Simulation summary

At the PBEsol+D3(BJ) level, Cu2Bi2O2SSe (space group P4mm, no. 99) (remark: doubtful: it includes the strain energy of another functional's geometry) shows a formation enthalpy of -0.79 eV atom⁻¹.
At the vdW-DF3-opt1 level, HfPtSi (space group Pnma, no. 62) shows a formation enthalpy of -1.11 eV atom⁻¹.
At the BEEF-vdW level, In5SnAs3Te (space group P1, no. 1) (remark: doubtful: it includes the strain energy of another functional's geometry) shows a formation enthalpy of -0.16 eV atom⁻¹.
At the OFR2 level, Ni4Pd2InSn (space group Amm2, no. 38) (remark: doubtful: it includes the strain energy of another functional's geometry) shows a formation enthalpy of -0.21 eV atom⁻¹.
According to r²SCAN-L, Sn2ZrF8 (space group C2/m) (remark: doubtful: it includes the strain energy of another functional's geometry) has a formation enthalpy of -3.00 eV atom⁻¹.
At the PET-OMat-S (machine-learned potential) level, Cs2ThIBr5 (space group I4mm, no. 107) shows a formation enthalpy of -1.93 eV atom⁻¹.
At the PET-OMat-S (machine-learned potential) level, CoCu3Au4In4 (space group P2/m, no. 10) shows a formation enthalpy of -0.05 eV atom⁻¹.
At the PBEsol level, Cd3Zn2Se2Te3 (space group R3m, no. 160) shows a formation enthalpy of -0.46 eV atom⁻¹.